First-principles data

r2SCAN run on orthorhombic Nd2Co2Ga (112) surface (space group Immm) finished: surface energy = 1.10 J/m²
r2SCAN run on orthorhombic LaCo2Ga5 (103) surface (space group Immm) finished: surface energy = 1.22 J/m²
r2SCAN+rVV10 run on orthorhombic Ni2Te4Br (041) surface (space group Cmcm) finished: surface energy = 0.28 J/m²
r2SCAN run on orthorhombic Na2CdSnS4 (010) surface (space group Pmn2_1) finished: surface energy = 0.23 J/m²
r2SCAN run on hexagonal HfTaAlC (10-11) surface (space group P6_3mc) finished: surface energy = 2.33 J/m²
r2SCAN+rVV10 run on KAgSn3 (space group I4mm), (001) surface finished: surface energy = 0.59 J/m²
r2SCAN run on CdZn4O5 (space group Cmc21), (510) surface finished: surface energy = 1.06 J/m²
r2SCAN run on CsCl-type VMn (110) surface, spin-paired calculation finished: surface energy = 3.52 J/m²